compound  case  functional  remark  new Ti–F bond length in the product [Å]
(110)-oriented rutile TiO2 with a bare surface  etch step *TiF + HF(g) → *TiF-F + H (on 1 O) (HF splitting its H-F bond; once the site has reacted with 1 HF), 1.15 nm² cell  r2SCAN+rVV10  sensitive to the slab's thickness  1.85